Within MACE-MPA-0 (machine-learned potential), Ag5CuBi2 in Pmm2 is found to have an arithmetic mean of the Voigt and Reuss shear moduli of 16.24 GPa, an E_VRH of 44.93 GPa, a Poisson's ratio (Hill) of 0.383, a longitudinal wave speed cL in a polycrystal of 2.892 km/s, a polycrystalline shear wave velocity of 1.260 km/s and a Debye characteristic temperature from elastic data of 154.3 K.
Within MACE-MPA-0 (machine-learned potential), InGaAl2Se6 in Pm is found to have an arithmetic mean of the Voigt and Reuss shear moduli of 15.31 GPa, an E_VRH of 37.82 GPa, a Poisson's ratio (Hill) of 0.235, a longitudinal wave speed cL in a polycrystal of 3.216 km/s, a polycrystalline shear wave velocity of 1.893 km/s and a Debye characteristic temperature from elastic data of 206.5 K.
Ga4BiAs2Sb in Pmm2 was studied in PET-OMat-S (machine-learned potential), where its arithmetic mean of the Voigt and Reuss shear moduli equals 29.12 GPa, its E_VRH equals 72.18 GPa, its Poisson's ratio (Hill) equals 0.239, its longitudinal wave speed cL in a polycrystal equals 3.863 km/s, its polycrystalline shear wave velocity equals 2.261 km/s and its Debye characteristic temperature from elastic data equals 246.8 K.
Within PET-OMAD-S (machine-learned potential), Cu6SnSb in Pmm2 is found to have an arithmetic mean of the Voigt and Reuss shear moduli of 33.78 GPa and an E_VRH of 91.75 GPa.